Computed values

a (110)-oriented MoSi$_4$W surface (space group C2/m, no. 12) (8.9 Å thick film) was studied in PBEsol, where its mean distance to the nearest neighbour equals 2.541 Å, its distance between the film's outermost nuclei equals 7.644 Å and its shortest distance between two atoms equals 2.512 Å. Within PBEsol, a (11-20)-oriented N$_4$Nb$_2$TaZr surface (space group P3m1, no. 156) (7.5 Å thick film) is found to have a mean distance to the nearest neighbour of 2.099 Å, a distance between the film's outermost nuclei of 6.178 Å and a shortest distance between two atoms of 1.985 Å. Within PBE, a (11-20)-oriented AsGa$_2$In$_3$P$_4$ surface (space group R3m, no. 160) (8.2 Å thick film) is found to have a mean distance to the nearest neighbour of 2.451 Å, a distance between the film's outermost nuclei of 6.865 Å and a shortest distance between two atoms of 2.345 Å. Within PBE+D3(BJ), a two-dimensional (2D) nanosheet of HfSeTe (space group P3m1, no. 156) (2-layer) is found to have a mean distance to the nearest neighbour of 2.737 Å, a height between the outermost atoms of 9.774 Å and a mean spacing of the layers of 6.394 Å. Within PBEsol, a (10-11) slab of ferric oxide (Fe$_2$O$_3$) (space group R-3c, no. 167) (5.8 Å thick film) is found to have a mean distance to the nearest neighbour of 1.805 Å, a distance between the film's outermost nuclei of 5.387 Å and a shortest distance between two atoms of 1.756 Å. Within LDA, a (010)-oriented LiMg$_2$Sn surface (space group Cm, no. 8) (6.5 Å thick film) is found to have a mean distance to the nearest neighbour of 2.914 Å, a distance between the film's outermost nuclei of 4.869 Å and a shortest distance between two atoms of 2.854 Å. Within PBEsol, a (100)-oriented B$_2$Co$_2$La surface (space group I4/mmm, no. 139) (3.6 Å thick film) is found to have a mean distance to the nearest neighbour of 2.069 Å, a distance between the film's outermost nuclei of 2.078 Å and a shortest distance between two atoms of 1.886 Å. a (100)-oriented TaW surface (space group Cmmm, no. 65) (11.1 Å thick film) was studied in LDA, where its mean distance to the nearest neighbour equals 2.674 Å, its distance between the film's outermost nuclei equals 9.426 Å and its shortest distance between two atoms equals 2.602 Å. a (100)-oriented Hg$_3$SeTe$_2$ surface (space group I-4m2, no. 119) (4.5 Å thick film) was studied in r2SCAN, where its mean distance to the nearest neighbour equals 2.691 Å, its distance between the film's outermost nuclei equals 3.120 Å and its shortest distance between two atoms equals 2.595 Å. a (110)-oriented BiCa$_2$PSr surface (space group P4/mmm, no. 123) (6.1 Å thick film) was studied in PBE, where its mean distance to the nearest neighbour equals 2.915 Å, its distance between the film's outermost nuclei equals 3.293 Å and its shortest distance between two atoms equals 2.709 Å. a (11-20)-oriented Al$_3$InN$_4$ surface (space group P3m1, no. 156) (4.8 Å thick film) was studied in PBEsol, where its mean distance to the nearest neighbour equals 1.865 Å, its distance between the film's outermost nuclei equals 3.672 Å and its shortest distance between two atoms equals 1.791 Å. Within PBE, a (11-20)-oriented InN$_2$Sc surface (space group R-3m, no. 166) (8.2 Å thick film) is found to have a mean distance to the nearest neighbour of 2.193 Å, a distance between the film's outermost nuclei of 6.554 Å and a shortest distance between two atoms of 2.087 Å. Within PBE+D3(BJ), a two-dimensional (2D) nanosheet of AsBi$_3$Se$_6$ (space group Cm, no. 8) (2-layer) is found to have a mean distance to the nearest neighbour of 2.785 Å, a height between the outermost atoms of 16.43 Å and a mean spacing of the layers of 9.466 Å. Within PBEsol, a (11-20)-oriented CSi$_3$ surface (space group R3m, no. 160) (6.6 Å thick film) is found to have a mean distance to the nearest neighbour of 1.982 Å, a distance between the film's outermost nuclei of 6.431 Å and a shortest distance between two atoms of 1.825 Å. Within PBE, the (100) surface of rutile GeO2 (space group P42/mnm) (6.7 Å film) is found to have a mean distance to the nearest neighbour of 1.866 Å, a distance between the film's outermost nuclei of 6.432 Å and a shortest distance between two atoms of 1.838 Å. a (001)-oriented scheelite-type INaO$_4$ surface (14.7 Å thick film) was studied in r2SCAN, where its mean distance to the nearest neighbour equals 1.891 Å, its distance between the film's outermost nuclei equals 13.84 Å and its shortest distance between two atoms equals 1.770 Å. a (100)-oriented GePt$_2$Si surface (space group Pmn2$_1$, no. 31) (3.6 Å thick film) was studied in PBEsol, where its mean distance to the nearest neighbour equals 2.431 Å, its distance between the film's outermost nuclei equals 2.981 Å and its shortest distance between two atoms equals 2.393 Å. The (100) surface of CsPbBr3 (space group I4/mcm) (8.1 Å film) was studied in PBEsol, where its mean distance to the nearest neighbour equals 2.996 Å, its distance between the film's outermost nuclei equals 6.885 Å and its shortest distance between two atoms equals 2.767 Å. Within PBE, a (010)-oriented orthorhombic magnesium silicon nitride surface (16.2 Å thick film) is found to have a mean distance to the nearest neighbour of 1.814 Å, a distance between the film's outermost nuclei of 15.00 Å and a shortest distance between two atoms of 1.647 Å. a (101)-oriented CsMn$_2$P$_2$ surface (space group I4/mmm, no. 139) (3.7 Å thick film) was studied in PBE, where its mean distance to the nearest neighbour equals 2.488 Å, its distance between the film's outermost nuclei equals 2.397 Å and its shortest distance between two atoms equals 2.228 Å. a (11-20)-oriented BaPtSb surface (space group P-6m2, no. 187) (4.5 Å thick film) was studied in PBEsol, where its mean distance to the nearest neighbour equals 2.813 Å, its distance between the film's outermost nuclei equals 3.325 Å and its shortest distance between two atoms equals 2.574 Å. Within PBE, a (0001)-oriented Au$_3$Sc surface (space group P6$_3$/mmc, no. 194) (4.8 Å thick film) is found to have a mean distance to the nearest neighbour of 2.776 Å, a distance between the film's outermost nuclei of 2.793 Å and a shortest distance between two atoms of 2.776 Å. Within PBE, a (11-20)-oriented CNNbTi surface (space group R3m, no. 160) (6.2 Å thick film) is found to have a mean distance to the nearest neighbour of 2.050 Å, a distance between the film's outermost nuclei of 4.681 Å and a shortest distance between two atoms of 1.967 Å. Within PBE, a (001)-oriented CN$_2$Zr$_3$ surface (space group Immm, no. 71) (9.9 Å thick film) is found to have a mean distance to the nearest neighbour of 2.238 Å, a distance between the film's outermost nuclei of 7.992 Å and a shortest distance between two atoms of 2.186 Å. Within PBEsol, a (110)-oriented C$_3$Ge$_2$Si$_3$ surface (space group Fmm2, no. 42) (9.5 Å thick film) is found to have a mean distance to the nearest neighbour of 1.948 Å, a distance between the film's outermost nuclei of 9.419 Å and a shortest distance between two atoms of 1.803 Å. Within PBEsol, the (010) surface of MgZn3O4 (space group Cm) (8.1 Å film) is found to have a mean distance to the nearest neighbour of 1.916 Å, a distance between the film's outermost nuclei of 6.520 Å and a shortest distance between two atoms of 1.854 Å. The (010) surface of HfZrN2 (space group C2/m) (4.8 Å film) was studied in PBE, where its mean distance to the nearest neighbour equals 2.208 Å, its distance between the film's outermost nuclei equals 3.101 Å and its shortest distance between two atoms equals 2.178 Å. Within PBE+D3(BJ), a two-dimensional (2D) nanosheet of BiSbSe$_2$Te (space group R3m, no. 160) (3-layer) is found to have a mean distance to the nearest neighbour of 2.900 Å, a height between the outermost atoms of 26.46 Å and a mean spacing of the layers of 9.627 Å. Within PBEsol, a (100) slab of rutile (titanium dioxide) (4.6 Å thick film) is found to have a mean distance to the nearest neighbour of 1.816 Å, a distance between the film's outermost nuclei of 4.092 Å and a shortest distance between two atoms of 1.806 Å. a (010)-oriented S$_3$Sb$_4$Te$_3$ surface (space group C2/m, no. 12) (8.2 Å thick film) was studied in PBE, where its mean distance to the nearest neighbour equals 2.588 Å, its distance between the film's outermost nuclei equals 9.171 Å and its shortest distance between two atoms equals 2.434 Å. Within PBEsol, a film, in (110) orientation, of barium telluride (BaTe) (approximately 10 Å thick, with Pb on the outermost Ba sites) is found to have a mean distance to the nearest neighbour of 3.196 Å, a height between the outermost atoms of 7.210 Å and a distance from a replaced site to the nearest atom of the rest of the film of 3.110 Å. A two-dimensional (2D) nanosheet of lead sulfide (PbS) was studied in PBE, where its mean distance to the nearest neighbour equals 2.816 Å, its height between the outermost atoms equals 2.429 Å and its mean distance from S to its 4 nearest neighbours equals 2.816 Å.